1. Zn3GeO5 (P21), non-spin-polarized: r2SCAN meta-GGA theoretical smallest valence-to-conduction band separation at the same k-point 2.09 eV
2. Zr2CuSi (Pmmn): r2SCAN meta-GGA (remark: the magnetic order is undecided) maximum on-site magnetic moment 0.22 μ_B, magnetization 0.00 T, Fermi-level spin polarization magnitude 0.00 %, FM stabilisation energy against the most favourable competing order -1 meV per magnetic atom
3. Sc2WN4 (P-6m2): r2SCAN meta-GGA atomic volume 10.7 Å^3/atom
4. Li2CuFeRh4O9 (R3m): r2SCAN+U B_0 160 GPa
5. Hf5Ti2B2 (Pmn21): r2SCAN meta-GGA net magnetic moment μ 0.00 μ_B/atom
6. BiAuO2 (C2/m): r2SCAN meta-GGA atomic volume 17.2 Å^3/atom
7. CoSb2Te5 (P-3): r2SCAN+rVV10 density 6.47 g/cm^3, energy relative to competing phases 47 meV per atom, cohesive energy 2.99 eV/atom, Fermi-level density of states 0.29 per eV per atom
8. ZnHfWO6 (P-421m): r2SCANh theoretical energy gap 3.94 eV
9. ZnGa2SnN4 (Pna21): r2SCAN meta-GGA density 6.38 g/cm^3, energy relative to competing phases 9 meV per atom, cohesive energy 4.06 eV/atom
10. Y7Ge (P21/c): r2SCAN meta-GGA (remark: the magnetic order is undecided) net magnetic moment μ 0.49 μ_B/atom
11. Co2SbTe (P-6m2): r2SCAN meta-GGA mass of S taken up in step 1 relative to initial sample mass 8.7 %
12. Ni4Cu (R-3m): DFT (PBEsol) density 9.40 g/cm^3, energy relative to competing phases 11 meV per atom, Fermi-level density of states 1.50 per eV per atom
13. Sr9LaNi5O20 (Imm2): r2SCAN meta-GGA centre of gravity of the occupied O p-orbital PDOS -1.90 eV
14. Mn4TiN4 (P-43m): r2SCAN meta-GGA density 5.12 g/cm^3, cohesive energy 4.69 eV/atom, Fermi-level density of states 0.021 per eV per atom
15. Mn2NiGa (I4/mmm): r2SCAN meta-GGA formation energy from the elements -0.23 eV/atom
16. Bi2Co2O5 (Pc): r2SCAN+U+rVV10 net magnetic moment μ 0.00 μ_B/atom